compound, symmetry, functional, mean bond length between the S site and its 6 nearest neighbours [Å]
monoclinic ZnN₂H₄S, P2₁, DFT-PBEsol, 2.422